* MoHCp2 adsorbed on Mo(110): rev-vdW-DF2 (remark: this method missed its lab check) formation energy w.r.t. Mo(s) + CH4(g) + H2(g) 7.68 eV
* BBB adsorbed on the Si-terminated C54 TiSi2(111) surface: rev-vdW-DF2 (remark: this method missed its lab check; the surface itself rearranges) formation energy with BH3(g) and H2(g) as reference states -2.23 eV
* adsorbed CHC(O)CHCO on Ru(10-11): optB88-vdW//rev-vdW-DF2 (remark: the same calculation in rev-vdW-DF2 missed its lab check) energy of formation from CH4(g), H2O(g) and H2(g) 3.76 eV
* substitutional N at the O site in a-InGaZnO with In:Ga:Zn = 2:1:3, at an O site originally bonded to Zn at 1.88 Å, Zn at 1.92 Å, In at 2.04 Å, Fermi level at the conduction band minimum, against ½N2 and ½O2: DD-PBE0 (remark: a learned potential made the glass; not checked against measurements, and a related check on crystals missed; a single hole may be bound too weakly; one site in one model) defect formation energy, q = 0 4.49 eV